When P on O's site in α-Al2O3 in R-3c (charge +1, C1 symmetry) is calculated with HSE06 at r2SCAN's lattice, the bond length r(P–O) in the defect centre is 1.821 Å.